Calculated properties

With ωB97M-V//r2SCAN+rVV10, we obtain for the ligand transfer O* + POCl3 → O-POCl2* + Cl*, which hands Cl to a top Si atom (originally bonded to 4 O) on amorphous SiO2 at a free-OH density of 1.4 nm⁻² (1.45 nm² cell) (remark: not checked against measurements; a lower path may exist; one patch of a glass that a learned potential made; the site is in a strained three-membered ring; the surface is metastable, as it has a lower form) an activation energy E_a, referenced to the adsorbed state of 2.42 eV, a ΔE_TS (relative to the separated reactants) of 1.52 eV, an E_a,rev of 3.61 eV and a highest overall barrier between any state and a later state on the energy profile of 2.42 eV.